## a shorted capacitor of tetragonal (P4mm) PbTiO3 (001) between RuO2-ended SrRuO3(001) electrodes, 17 cation planes thick, ending in PbO, cubic perovskite SrRuO3 strained to fit the film, abrupt single-domain model, at the interface that the polarization points toward
r²SCAN+rVV10 results
remark: not checked against measurements
distance from the film's outermost cations to the electrode's first plane: 1.71 Å
buckling of the electrode's first plane: 0.12 Å
Bader charge of the nearer half of the electrode: -2.90 e/nm²
mean Bader charge of the film's outermost O: -1.16 e
greatest height of the film's O beyond its outermost cations: -0.32 Å

## (0001)-oriented wurtzite Al0.75Y0.25N between short-circuited silicon-terminated NiSi2(111) electrodes, 8 cation planes thick, ordered alloy with zigzag chains of the rarer cation, fluorite-type NiSi2 strained to fit the film, abrupt single-domain model, at the interface that the polarization points away from
r²SCAN+rVV10 results
remark: not checked against measurements
distance from the film's outermost cations to the electrode's first plane: 2.44 Å
buckling of the electrode's first plane: 0.09 Å
Bader charge of the nearer half of the electrode: 4.72 e/nm²
mean Bader charge of the film's outermost N: -2.24 e
greatest height of the film's N beyond its outermost cations: 0.82 Å

## shorted GaN thin-film capacitor (wurtzite structure, (0001) orientation) with MoN(0001) electrodes terminated by nitrogen, 8 cation planes thick, NiAs-type MoN strained to fit the film, abrupt single-domain model, at the interface that the polarization points toward
r²SCAN+rVV10 results
remark: not checked against measurements; an electrode reconstructed
distance from the film's outermost cations to the electrode's first plane: 1.83 Å
buckling of the electrode's first plane: 0.01 Å
Bader charge of the nearer half of the electrode: -6.16 e/nm²
mean Bader charge of the film's outermost N: -1.58 e
greatest height of the film's N beyond its outermost cations: -0.69 Å

## T-phase (P4mm) PbTiO3 (001) layer between two grounded Pt (001) contacts, 17 cation planes thick, ending in TiO2, at -3% biaxial strain, fcc Pt strained to fit the film, abrupt single-domain model, at the interface that the polarization points toward
r²SCAN+rVV10 results
remark: not checked against measurements
distance from the film's outermost cations to the electrode's first plane: 2.19 Å
buckling of the electrode's first plane: 0.00 Å
Bader charge of the nearer half of the electrode: -3.11 e/nm²
mean Bader charge of the film's outermost O: -1.20 e
greatest height of the film's O beyond its outermost cations: -0.61 Å

## a shorted capacitor of wurtzite Al0.67Sc0.33N (0001) on Pt(111) and under Ti-ended TiN(111), 8 cation planes thick, ordered alloy with zigzag chains of the rarer cation, fcc Pt and rock-salt TiN strained to fit the film, abrupt single-domain model, polarized away from the top interface, at the interface that the polarization points toward
r²SCAN+rVV10 results
remark: not checked against measurements; the top electrode is strained by up to 5.6%
distance from the film's outermost cations to the electrode's first plane: 2.40 Å
buckling of the electrode's first plane: 0.09 Å
Bader charge of the nearer half of the electrode: -5.48 e/nm²
mean Bader charge of the film's outermost N: -2.18 e
greatest height of the film's N beyond its outermost cations: -0.50 Å

## (001) slab of ZrO2 in the monoclinic P21/c phase between shorted W(110) capacitor plates, 8 cation planes thick, clamped to the polar phase's lattice, twofold axis a along the polar phase's long axis, bcc W strained to fit the film, abrupt single-domain model, at the narrower of its two interfaces
r²SCAN+rVV10 results
remark: not checked against measurements; the film reconstructed here
distance from the film's outermost cations to the electrode's first plane: 2.62 Å
buckling of the electrode's first plane: 0.48 Å
Bader charge of the nearer half of the electrode: 1.92 e/nm²
mean Bader charge of the film's outermost O: -1.26 e
greatest height of the film's O beyond its outermost cations: 1.27 Å

## a shorted capacitor of wurtzite ZnO (0001) between Al(111) electrodes, 8 cation planes thick, fcc Al strained to fit the film, single domain, at the interface that the polarization points away from
r²SCAN+rVV10 results
remark: not checked against measurements; an electrode reconstructed; an interface reacted
distance from the film's outermost cations to the electrode's first plane: 2.90 Å
buckling of the electrode's first plane: 2.21 Å
Bader charge of the nearer half of the electrode: 23.59 e/nm²
mean Bader charge of the film's outermost O: -1.74 e
greatest height of the film's O beyond its outermost cations: 3.12 Å

## short-circuited SrNbO3(001)/wurtzite AlN(0001)/SrNbO3(001) capacitor with SrO-terminated electrodes, 8 cation planes thick, cubic perovskite SrNbO3 strained to fit the film, abrupt single-domain model, at the interface that the polarization points toward
r²SCAN+rVV10 results
remark: not checked against measurements; the electrode is strained by up to 5.7%; an electrode reconstructed
distance from the film's outermost cations to the electrode's first plane: 2.40 Å
buckling of the electrode's first plane: 1.14 Å
Bader charge of the nearer half of the electrode: -3.48 e/nm²
mean Bader charge of the film's outermost N: -2.40 e
greatest height of the film's N beyond its outermost cations: -0.32 Å

## (0001)-oriented wurtzite ZnO between short-circuited oxygen-terminated RuO2(101) electrodes, 8 cation planes thick, rutile RuO2 strained to fit the film, abrupt single-domain model, at the interface that the polarization points away from
r²SCAN+rVV10 results
remark: not checked against measurements
distance from the film's outermost cations to the electrode's first plane: 2.11 Å
buckling of the electrode's first plane: 0.29 Å
Bader charge of the nearer half of the electrode: 1.18 e/nm²
mean Bader charge of the film's outermost O: -1.13 e
greatest height of the film's O beyond its outermost cations: 1.08 Å

## tetragonal (P4mm) BaTiO3(001) sandwiched between SrO-terminated SrRuO3(001) electrodes under short-circuit conditions, 17 cation planes thick, ending in TiO2, at -0.6% biaxial strain, cubic perovskite SrRuO3 strained to fit the film, abrupt single-domain model, at the interface that the polarization points toward
r²SCAN+rVV10 results
remark: not checked against measurements
distance from the film's outermost cations to the electrode's first plane: 1.88 Å
buckling of the electrode's first plane: 0.09 Å
Bader charge of the nearer half of the electrode: 0.85 e/nm²
mean Bader charge of the film's outermost O: -1.31 e
greatest height of the film's O beyond its outermost cations: -0.07 Å

## a shorted capacitor of polar (Pca21) ZrO2 (001) between Ti-ended TiN(111) electrodes, 4 cation planes thick, rock-salt TiN strained to fit the film, abrupt single-domain model, polarization counted from cubic fluorite, polarity named as it started, at the interface that the polarization points away from
r²SCAN+rVV10 results
remark: not checked against measurements; the film distorted out of its phase; the film reconstructed here
distance from the film's outermost cations to the electrode's first plane: 2.72 Å
buckling of the electrode's first plane: 0.19 Å
Bader charge of the nearer half of the electrode: 5.74 e/nm²
mean Bader charge of the film's outermost O: -1.42 e
greatest height of the film's O beyond its outermost cations: 1.60 Å

## ferroelectric Pca2_1 ZrO2(001) film sandwiched between Zr-terminated ZrN(111) electrodes under short-circuit conditions, 8 cation planes thick, rock-salt ZrN strained to fit the film, abrupt single-domain model, polarization counted from cubic fluorite, at the interface that the polarization points toward
r²SCAN+rVV10 results
remark: not checked against measurements; the electrode is strained by up to 6.2%; the film reconstructed here
distance from the film's outermost cations to the electrode's first plane: 2.77 Å
buckling of the electrode's first plane: 0.21 Å
Bader charge of the nearer half of the electrode: 5.48 e/nm²
mean Bader charge of the film's outermost O: -1.41 e
greatest height of the film's O beyond its outermost cations: 1.46 Å